First-principles data

compound  space group  method  result
monoclinic MgAuSe2O6  C2/m  r2SCAN  mean local plus induced spin moment per Au atom 1 Bohr magnetons
monoclinic palladium bismuth telluride Pd7Bi2Te2  C2/m  r2SCAN  real permittivity ε′ at 633 nm -1.2; Im(ε) at 633 nm 19
orthorhombic intermetallic Ru5AuAl6  Immm  r2SCAN  reflectance dip wavelength 660 nm; reflectivity at the dip wavelength 35 %
orthorhombic rubidium thallium iodide RbTl4I5  Immm  r2SCAN+rVV10  Rb 4p electron count per atom (filled states) 6.0; occupied Rb 4p band center relative to the valence band maximum -10.28 eV; Tl 6s electron count per atom (filled states) 2.0; occupied Tl 6s band center relative to the valence band maximum -4.11 eV; Tl 6p electron count per atom (filled states) 0.9; I 5p electron count per atom (filled states) 5.3
bayerite Al(OH)3  P21/c  r2SCAN+rVV10  volume 7.1 Å³ per atom
trigonal intermetallic Nb3Fe8Sn  P3m1  r2SCAN  Sn 5p electron count per atom (filled states) 3.2; centroid of the occupied Sn 5p PDOS (E_F = 0) -4.07 eV
Ba7Mn(BO3)6  R-3  r2SCAN+U  μ_0M 0.075 T
Li4NpTa3N8  R-3m  r2SCAN  D(E_F) with spin-orbit interaction 0.18 per eV per atom
tetragonal intermetallic VW5Mo4  P4/mmm  r2SCAN  mean imaginary part of the interband dielectric function from 800 to 2500 nm 33
Ba2CeMnS5  Cmc21  r2SCAN+rVV10  VB1–VB2 splitting in the spin channel of the VBM 0.00 eV
cubic intermetallic YScNiZn  F-43m  r2SCAN  reflectance (λ = 450 nm) 46 %; reflectance (λ = 550 nm) 40 %; reflectance (λ = 633 nm) 40 %; reflectance (λ = 650 nm) 40 %
Eu2MgH6  P-3m1  HSE06  calculated E_g^dir 2.16 eV
monoclinic intermetallic Ni2Al9  P21/c  r2SCAN  reflectance (λ = 450 nm) 73 %; reflectance (λ = 550 nm) 72 %; reflectance (λ = 633 nm) 70 %; reflectance (λ = 650 nm) 70 %
NiIn2TiO6  R3  r2SCAN+U  average QTAIM charge of Ni 1.35 e; average QTAIM charge of In 1.97 e; average QTAIM charge of Ti 2.38 e; average QTAIM charge of O -1.28 e
orthorhombic intermetallic PtCu2AuZn4  Pmm2  r2SCAN  avg. Bader vol. (Pt) 19.8 Å3; avg. Bader vol. (Cu) 12.1 Å3; avg. Bader vol. (Au) 19.8 Å3; avg. Bader vol. (Zn) 11.6 Å3
C10H18O10Sr  P-1  r2SCAN+rVV10  calculated energy gap 5.07 eV